{"compound": "tetragonal CaBeH₄", "space_group": "I4₁/a", "method": "HSE06 hybrid DFT", "calculated band-gap energy [eV]": 4.0}
{"compound": "CrAsS", "space_group": "Pmn21", "method": "r2SCAN meta-GGA", "density [g/cm3]": 4.92, "cohesive energy [eV/atom]": 3.70}